Within scalar-relativistic r2SCAN, a two-atom system of uncharged Mo and Xe in free space (lowest-energy spin-unrestricted solution found) is found to have a net number of unpaired spins at a separation of 2.4 Å of 6, a net number of unpaired spins at a separation of 2.6 Å of 6, a net number of unpaired spins at a separation of 2.8 Å of 6, a net number of unpaired spins at a separation of 3 Å of 6, a net number of unpaired spins at a separation of 3.25 Å of 6 and a net number of unpaired spins at a separation of 3.5 Å of 6.
The removal of one surface atom as SiCl4(g) on rearranged form of bare C54-TiSi2(001), after adsorbing 7.7 Cl per nm² (1.57 nm² surface cell) was studied in RPBE//r2SCAN+rVV10 (remark: not checked against measurements; a rebuilt layer, which a real surface needn't reach; an upper bound), where its minimum removal energy over the sites sampled, any ligands coming from the surface equals 0.37 eV.
Within RPBE//r2SCAN+rVV10, the reaction Li* + F* + Hhfac(g) → Li(hfac)* + HF(g) at a top Li atom (originally bonded to 5 F) on (100) surface of LiF (1.18 nm² surface cell) (remark: not checked against measurements) is found to have an energy change on ligand uptake of 1.11 eV.
Within harmonic transition-state theory on r2SCAN+rVV10//rev-vdW-DF2, Rh(C2H5)* dissociation to Rh* + C2H5* over Al/Rh-terminated RhAl(110) (remark: the same calculation in rev-vdW-DF2 missed its lab check on barriers) is found to have a log10(k_1/s⁻¹), forward step, T = 200 °C of 4.0, a log10(k_1/s⁻¹), forward step, T = 300 °C of 5.5, a log10(k_1/s⁻¹), forward step, T = 400 °C of 6.6 and a log10 of the backward rate constant in site⁻¹ s⁻¹ at 300 °C and unit coverages of 10.3.
an intermediate of the gas-phase ligand exchange Al(C2H5)3 + Al(CH3)3 → Al(C2H5)2(CH3) + Al(C2H5)(CH3)2 (singlet, with both the old and the new bonds) was studied in ωB97X-D3(BJ), where its Al-C distance (shorter bond that the reaction breaks) equals 2.13 Å, its Al-C Mayer bond order (shorter bond that the reaction breaks) equals 0.55, its Al-C distance (longer bond that the reaction breaks) equals 2.14 Å, its Al-C Mayer bond order (longer bond that the reaction breaks) equals 0.56, its Al–C distance for the shorter bond formed in the reaction equals 2.12 Å and its Mayer bond order (MBO) of the shorter Al–C bond made in the reaction equals 0.66.
An N atom (in C9H17N2Zr; bonded to 2 C and Zr; accepting an H bond from O; one of 2 alike) of the adsorbed product of the step O-H* + ZrCp(NMe2)3 → O-Zr(C5H5)(NMe2)2* + HNMe2 on silanol-terminated SiO2 (α-cristobalite, (101) face) with 4.9 single ≡Si–OH sites per nm² (coverage = 0.61/nm2) was studied in r2SCAN ΔSCF on r2SCAN+rVV10 geometries (remark: not checked against measurements; the product may have lower forms), where its N 1s BE shift vs. N bonded to 2 C and Zr in ZrCp(NMe2)3(g) equals 0.55 eV, its initial-state part of the N 1s shift (relative to N bonded to 2 C and Zr in gaseous ZrCp(NMe2)3) equals 1.00 eV and its final-state (screening) part of the N 1s shift (relative to N bonded to 2 C and Zr in gaseous ZrCp(NMe2)3) equals -0.45 eV.
Within CCSD(T)//ωB97X-D3(BJ), the gas-phase ion-pair formation e⁻ + MeC≡CMe → CH3CC⁻ + CH3⁺ + e⁻ (parent molecule: 2-butyne) (remark: not checked against measurements) is found to have a thermodynamic energy threshold E_thr at 0 K of 12.40 eV.
Within B3LYP-D4/C-PCM with no outer waters, aqueous-phase [Co(HPO4)(H2O)5] (octahedral, quartet, ligand bound by 1 phosphoryl O, protonated at phosphoryl O; ligand, in any protonation state: phosphate) (remark: a structure keeps a stray imaginary mode) is found to have a bond length from Co to the ligand's phosphoryl O of 2.037 Å, a minimum Co–O(H2O) bond distance of 2.131 Å and a d_max(Co–OH2) of 2.159 Å.